DFT results

## Pd2PbBi [Cmc21]
DFT-r2SCAN results
formation energy: -0.28 eV atom⁻¹

## NiCuCaF6 [P4_2nm, tetragonal]
r2SCAN+U results
formation energy: -2.76 eV atom⁻¹

## Chevrel-phase Mo6PuSe8
DFT-r2SCAN results
formation energy: -0.83 eV atom⁻¹

## PbCa3Br6Cl2 [C2/m, monoclinic]
r2SCAN+rVV10 results
formation energy: -2.08 eV atom⁻¹